First-principles data

HSE06-D3(BJ)//r²SCAN+rVV10 predicts that the etch step SF6(g) → 3 F (each on 1 Hf) + SF3 (near the surface, with no covalent bond to it), where the SF3 is held as a cation (SF6 breaking its S-F bond) on bare m-HfO2(-111) surface (1.31 nm² cell) (remark: not checked against measurements) has a reaction energy ΔE for the same dissociation step (most stable product found relative to the isolated reactants, possibly bonded differently than in the equation) of -2.08 eV.

rev-vdW-DF2//r²SCAN+rVV10 predicts that the etch step *GeBr2 + HBr(g) → *GeBr2-Br + H (on 1 O) (HBr splitting its H-Br bond; once the site has reacted with 2 HBr) on bare rutile GeO2(110) (1.07 nm² cell) (remark: not checked against measurements; an adsorbed atom ends beneath the surface; other bonds change too; sensitive to the slab's thickness) has a ΔE of the same dissociation, separated reactants to lowest-energy product found, bonding not necessarily as in the equation of -1.20 eV.